When interstitial N in cubic TiC (in the lowest form on its migration path) is calculated with GGA-PBEsol (remark: a rival form or path lies close; not checked against measurements), the trace of the relaxation volume tensor is 6.4 Å3. When the coincidence interface of Cu(111) with N-terminated TiN(111) (matched at 4:3 surface cells, rotated by 30°, TiN strained by -2.4% and -2.4%) is calculated with r²SCAN+rVV10 (remark: the same calculation in r2SCAN missed its lab check; an idealized interface), the interfacial work of adhesion is 2.73 J/m². We ran B3LYP-D4/C-PCM on the breaking of the Ge-Si bond in a cluster model of SiGe, GeH2(OH)-SiH3, on reaction with HF in the aqueous phase (3 further explicit waters, etchant at 1 mol/L, direct path with no adduct) (remark: this method missed its lab check; ωB97M-V's barriers for Ge and SiGe are far above those from measured etch rates) and found that its Gibbs free energy rise ΔG (25 °C, between the two barrier-defining points of ωB97M-V) is 159.6 kJ/mol. We ran HSE06 on r²SCAN geometries on a Zn atom (bonded to 5 O; to 4 O without the defect; 3.96 Å from the defect) at interstitial H (charge -1; as H on metal; nearest metals Zn at 1.8 Å, Ga at 1.8 Å, In at 2.1 Å, In at 2.7 Å and Zn at 3.1 Å) in amorphous InGaZnO4 (a-InGaZnO4) (remark: such values missed their lab check; a learned potential made the glass; usually not the lowest form at this charge; the sign means little, as η is near 1) and found that its QCC C_Q for Zn-67 is 16.2 MHz. When the bond scission of adsorbed CH2CHCHN(CH2)CH2 that gives CH2NCH2* and CH2CHCH* on the Si-terminated (111) surface of NiSi2 is calculated with r²SCAN+rVV10//rev-vdW-DF2 (remark: not checked against measurements), the reaction energy at infinite separation of the adsorbed species is -0.12 eV. When TiNF* dissociation into TiF* and N* on the N/Ti-terminated TiN(100) surface is calculated with rev-vdW-DF2, the Ti-N bond length in the transition state (breaking bond) is 3.05 angstrom, the magnitude of the imaginary frequency at the transition state in the rigid-slab approximation is 87 cm^-1, the net QTAIM charge on the adsorbate in the transition state is -0.50 e and the ZPE difference between transition state and initial state is -0.02 eV. When LuB4 (P4/mbm) (r2SCAN structure) is calculated with r²SCAN + Boltzmann transport with a constant relaxation time (remark: this method missed its lab check on Hall coefficients for a constant mean free path; so anisotropic that a polycrystal's value can lie far from the mean), the 295 K ordinary Hall coeff. (low field, B along a, − for electrons, + for holes) is -3.46 ×10⁻¹⁰ m³/C, the ordinary Hall resistivity per unit field ρ_H/B at 295 K for weak B along c (negative for electron-like conduction) is -13.8 ×10⁻¹⁰ m³/C and the low-field ordinary Hall constant at 295 K, averaged over field directions (positive if hole-like) is -6.91 ×10⁻¹⁰ m³/C. We ran vdW-DF2 on atomic Cl adsorbed on bare Au(111) (coverage 0.86 per nm²) (remark: the real surface's reconstruction is left out) and found that its shortest Cl(adsorbate)-Au(surface) bond length is 2.73 angstrom. When an O atom (bonded to 1 In and 3 Zn; 3.86 Å from the defect) at interstitial H (charge -1; as H on metal; nearest metals Zn at 1.7 Å, Zn at 1.9 Å, Zn at 2.3 Å, Zn at 2.6 Å and Zn at 3.1 Å) in amorphous ternary oxide containing indium and zinc in a mole ratio of 1 to 5 is calculated with HSE06 on r²SCAN geometries (remark: such values missed their lab check; a learned potential made the glass; usually not the lowest form at this charge), the ¹⁷O quadrupole coupling C_Q (eQV_zz/h) is -2.13 MHz. We ran HSE06-D3//r²SCAN+rVV10 on clean monoclinic ZrO2(001) substrate after AlCl3 adsorption (coverage 0.93 per nm², reacted: split into AlCl2 (on O and Zr) and Cl (on Zr), 1 Al-Cl bond opened) (remark: not checked against measurements; counts from the monomer, though the vapour can be largely dimers; the surface is metastable, as it has a lower form; other products may be lower) and found that its E_ads for reactive adsorption from the gas phase (negative if exothermic) is -5.35 eV. We ran ωB97M-V//ωB97X-D3(BJ) on the gas-phase dissociation Hf(SiH3)(OMe)3⁻ → Hf(OMe)3⁻ + SiH3 (remark: not checked against measurements; the ion is at best metastable; a dipole-bound anion wouldn't show in this basis) and found that its dissociation energy at 0 K is 2.42 eV. We ran PBE0-D3(BJ)//ωB97X-D3(BJ) on the gas-phase ion-pair formation e⁻ + SnH3(NMe2) → SnH3⁻ + NMe2⁺ + e⁻ (remark: not checked against measurements; a ground state's spin is unsure; the ion is taken intact, though it has a lower isomer) and found that its 0 K thermochemical limit for the reaction is 9.25 eV. We ran DD-RSH-CAM on a Sn atom occupying a Zn lattice site in ZnTe (remark: a further charge may be stable) and found that its highest stable charge state is 2 e. When Al centre with 3 N(CH3)2 groups adsorbed at the Al/Rh-terminated (110) face of RhAl is calculated with detailed balance with unit sticking on r²SCAN+rVV10//rev-vdW-DF2 (remark: the same calculation in rev-vdW-DF2 missed its lab check on binding energies), the log10 of the desorption rate constant in s⁻¹ at 200 °C is -11.3, the log10 of the desorption rate constant in s⁻¹ at 300 °C is -6.0 and the log10 of the desorption rate constant in s⁻¹ at 400 °C is -2.3. When a Si dangling bond (backed by two Ge and one O) near the interface of HfO2/SiO2 on Si0.75Ge0.25(001) strained to Si (0.4 Å into the Si0.75Ge0.25 from interface 4, the lower (001) face of Si0.75Ge0.25 against SiO2, total charge 0, reaction: Si-H + HF → Si-F + H2) is calculated with r²SCAN (remark: one path at one site in one model; the products have a lower arrangement; not checked against measurements), the reverse barrier is 2.46 eV and the reaction energy, ΔE is -0.53 eV. We ran r²SCAN+rVV10 on rock-salt MgO with 2 Be for Mg in 16 formula units (one quasi-random cell, (111) film clamped to the lattice of NbN, space group P1) (remark: not checked against measurements) and found that its CN_eff(Mg) is 5.7, its largest Mg displacement magnitude u_max from ideal positions is 0.20 angstrom and its largest O displacement magnitude u_max from ideal positions is 0.29 angstrom. When the gas-phase dissociation SeCl(NMe2)⁻ (in loosely held pieces) → Se(NMe2)⁻ + Cl is calculated with ωB97M-V//ωB97X-D3(BJ) (remark: not checked against measurements), the dissociation energy at 0 K is 2.79 eV. When outward diffusion of N at the Rh(111) surface (the most weakly bound atom of an adsorbed layer of 10.6 N atoms/nm² (6 per cell), with the others left on the surface, from its most stable site up to 2.15 Å deep to that on the surface) is calculated with RPBE on rescaled rev-vdW-DF2 geometries (remark: not checked against measurements; the saddle leads to a state with a displaced host atom), the ZPE-uncorrected overall barrier is 1.11 eV. When the gas-phase DI channel e⁻ + LaCl3(PH3) → 2e⁻ + LaCl2(PH3)⁺ + Cl is calculated with CCSD(T)//ωB97X-D3(BJ) (remark: not checked against measurements), the 0 K thermochemical limit for the reaction is 10.76 eV. When a Bi atom occupying a Si lattice site in quartz (SiO2) (P3221) (net spin 1 μB at charge 0 and 0 μB at charge -1) is calculated with r²SCAN (remark: other motions may carry the capture; one vibration describes it poorly; such barriers missed their lab check, and real ones can be far lower), the Marcus-theory energy barrier to electron capture, initial charge 0 is 1.68 eV. We ran r²SCAN-D4//ωB97X-D3(BJ) on the gas-phase dissociative ionization e⁻ + BMe2(OtBu) → BMe2⁺ + OtBu + 2 e⁻ (remark: not checked against measurements) and found that its 0 K thermochemical limit for the reaction is 11.52 eV. We ran transition-state theory on HSE06-D3(BJ)//r²SCAN+rVV10 (no better than guessing on published processes) on the initial uptake of MoF6 with no inhibitor on wurtzite CoO(0001) with 5.7 bridging OH per nm² (a model of cobalt's native oxide) versus amorphous Si3N4 with 4.3 NH2 and 4.3 NH per nm² (precursor at 10 Pa) (remark: r2SCAN+rVV10 missed its lab check on sticking probabilities; first steps on ideal surfaces, not a film's selectivity; one patch of a glass that a learned potential made; the slab has a lower form; this approach missed its lab check on selectivity; uptake on oxidised Co may be too high) and found that its decimal log of the ratio of uptake rates on oxidized Co and on Si3N4 at 250 °C is 0.7, its decimal log of the ratio of uptake rates on oxidized Co and on Si3N4 at 400 °C is 1.6 and its decimal log of the ratio of uptake rates on oxidized Co and on Si3N4 at 550 °C is 2.3. When the reaction N-H* + Ru(dmbd)(CO)3 → N-Ru(CO)3(dmbd·H)* (Ru(dmbd)(CO)3 = tricarbonyl(2,3-dimethylbutadiene)ruthenium) on a-Si3N4 with an areal density of 4.3 per nm² for NH2 and 4.3 per nm² for NH (1.16 nm² cell, gas at 10 Pa) is calculated with transition-state theory on HSE06-D3(BJ)//r²SCAN+rVV10 (remark: r2SCAN+rVV10 missed its lab check on sticking probabilities; a lower path may exist; its edge-sharing tetrahedra may be unusually reactive; one patch of a glass that a learned potential made; the product can fall back, so it assumes a further step that takes 1 s; the slab has a lower form; with estimated vibrations), the common logarithm of the net per-site reaction rate in s⁻¹ at 150 °C, competition from other reactions ignored is -19.9, the common logarithm of the net per-site reaction rate in s⁻¹ at 250 °C, competition from other reactions ignored is -18.7, the common logarithm of the net per-site reaction rate in s⁻¹ at 350 °C, competition from other reactions ignored is -17.9 and the common logarithm of the net per-site reaction rate in s⁻¹ at 450 °C, competition from other reactions ignored is -17.2. We ran r²SCAN on Cu migration by the interstitial mechanism in Ta4N3 (I4/mmm) (an ordered alloy) and found that its Bader atomic charge of copper in the transition-state configuration is -0.85 e, its Cu magnetic moment at the saddle point is 0.0 μB, its defect relaxation volume in the saddle-point configuration is 15.7 Å3, its shortest Cu-Ta interatomic distance at the saddle point is 2.16 angstrom and its shortest Cu-N interatomic distance at the saddle point is 2.72 angstrom. When the gas-phase reaction ScCl3(thf) → ScCl3 + THF (thf: tetrahydrofuran) is calculated with ωB97M(2)//PBE0-D3(BJ) (remark: not checked against measurements), the ΔH_diss(298 K) of the bond is 166.0 kJ/mol. When oxygen vacancy near the a-HfO2/a-InGa3Zn2O8 interface (6.3 Å into the amorphous InGa3Zn2O8 from interface 1, total charge +1, reaction: H in the O vacancy → the vacancy + H on a nearby anion) is calculated with HISS + transition-state theory with a kT/h prefactor (remark: one path at one site in one model; not checked against measurements), the base-10 logarithm of the zero-point-corrected forward rate in s⁻¹ at 125 °C is -3.4 and the base-10 logarithm of the zero-point-corrected forward rate in s⁻¹ at 400 °C is 3.5. We ran DD-r²SCAN on a F atom occupying an O lattice site in monoclinic HfO2 (on the O site with 3 Hf neighbours at a mean 2.08 Å, net spin 0 μB at charge +1 and 1 μB at charge 0) (remark: the host also self-traps holes; such values missed their lab check) and found that its photoluminescence linewidth at 0 K for recombination of a valence-band hole with the defect in charge state 0 is 0.56 eV. We ran r²SCAN on an O atom (bonded to 4 In; 3.15 Å from the defect) at an O vacancy holding two H (charge 0; as two H on metals; the missing O was bonded to 3 In and 1 Zn; nearest metals In at 2.0 Å, In at 2.5 Å, Zn at 2.5 Å, In at 2.7 Å and In at 2.8 Å) in amorphous mixed oxide of indium, gallium and zinc in the atomic proportions 5:1:3 (remark: not checked against measurements; a learned potential made the glass; includes a lasting rearrangement of the glass; with the core hole its sign may differ) and found that its O 1s binding energy shift without final-state effects, relative to the O average in the defect-free film is 0.10 eV and its initial-state oxygen 1s core-electron binding energy minus that of the same atom without the defect is 0.04 eV. We ran ωB97M-V//r²SCAN+rVV10 on the reaction CH3* + H* → CH4(g) (recombinative desorption) at two bonded surface atoms (Ga-CH3 and N-H) on otherwise clean GaN(10-10), strained by −3.0% in its plane (1.24 nm² cell) (remark: r2SCAN+rVV10 missed its lab check on barriers) and found that its barrier height is 2.69 eV and its reverse barrier height with respect to the products in their adsorbed state is 1.14 eV. When the gas-phase dissociative ionization e⁻ + GeMeEt → GeMe + C2H5⁺ + 2 e⁻ is calculated with B2GP-PLYP-D3(BJ)//ωB97X-D3(BJ) (remark: not checked against measurements), the 0 K thermochemical limit for the reaction is 10.63 eV. When MgO (Fm-3m) (in shear on (110) along [001], other stresses relaxed) is calculated with GGA-PBEsol (remark: the same calculation in r2SCAN missed its lab check; in r2SCAN an instability sets in before the peak), the ideal shear strength (first maximum of the true stress) is 40.4 GPa. We ran ωB97M-V/SMD//B3LYP-D4 with no outer waters on the aqueous conversion of [Ru(C2H6NO)(H2O)4]²⁺ (octahedral, doublet, ligand bound by 1 alcohol O and 1 amine N) to [Ru(C2H7NO)(OH)(H2O)4]²⁺ (octahedral, doublet, ligand bound by 1 amine N, protonated at alcohol O) (balanced by liquid water; ligand, in any protonation state: ethanolamine) (remark: not checked against measurements) and found that its standard Gibbs energy change at 25 °C is 23.5 kJ/mol.